* CsInO2 [P6_3/mmc, #194]: DFT (PBE) mean electron mass 0.30 m_e